DFT results

Within r2SCAN+rVV10, C<sub>5</sub>H<sub>10</sub>N<sub>2</sub>Te<sub>2</sub> [C2/c, monoclinic] (6 GPa) is found to have an electron effective mass m* of 1.00 m_e.
ordered Sr<sub>0.75</sub>Ca<sub>0.25</sub>ZnO<sub>2</sub> [Pm, monoclinic] was studied in r²SCAN, where its electron effective mass m* equals 0.34 m_e.
Within r2SCAN+rVV10, C<sub>2</sub>N<sub>2</sub>Te<sub>3</sub> [Pnma, orthorhombic] (2 GPa) is found to have an electron effective mass m* of 0.56 m_e.
Within LDA, MgBi<sub>2</sub>Te<sub>4</sub> [R-3m, rhombohedral] is found to have an electron effective mass m* of 0.12 m_e.